Simulation summary

| Formula | System | Functional | Remark | Total cross section for ionization by electron impact at 10 eV [Å²] | Total cross section for ionization by electron impact at 12 eV [Å²] | Total cross section for ionization by electron impact at 15 eV [Å²] | Total cross section for ionization by electron impact at 20 eV [Å²] | Total cross section for ionization by electron impact at 30 eV [Å²] | Total cross section for ionization by electron impact at 50 eV [Å²] |
|---|---|---|---|---|---|---|---|---|---|
| gaseous Se(vinyl) | name: vinylselenium | binary-encounter-Bethe (BEB) theory on G0W0 levels//ωB97X-D3(BJ) | not checked against measurements | 0.325 | 1.05 | 2.47 | 4.66 | 7.58 | 9.56 |